{"formula": "gaseous RhH(CO)3", "case": "name: tricarbonylhydridorhodium", "xc": "binary-encounter-Bethe (BEB) theory on Hartree-Fock orbitals with an ωB97M-V threshold", "remark": "not checked against measurements; Hartree-Fock's electronic state may differ from DFT's", "total electron ionization (EI) cross-section maximum [Å²]": 13.2, "electron energy at the ionization cross section maximum [eV]": 92}